DFT results

Crystal  Space group  Functional  Result
Ca2BiSbO6  C2/m  HSE  lowest Γ-point phonon frequency excluding acoustic modes (imaginary reported as negative) 58.11 cm⁻¹
MgZn8  I4/mmm  HSE  lowest Γ-point phonon frequency excluding acoustic modes (imaginary reported as negative) 61.84 cm⁻¹
Cs2GaCl5  I4mm  r²SCAN+D4  lowest Γ-point phonon frequency excluding acoustic modes (imaginary reported as negative) 39.35 cm⁻¹; average high-frequency dielectric constant 2.525; isotropically averaged refractive index n(λ → ∞) 1.589; birefringence Δn (n_e − n_o) -0.035
Sr4SeS5  Cm  r²SCAN+D3(BJ)-ATM  lowest Γ-point phonon frequency excluding acoustic modes (imaginary reported as negative) 55.32 cm⁻¹; average high-frequency dielectric constant 5.899; isotropically averaged refractive index n(λ → ∞) 2.429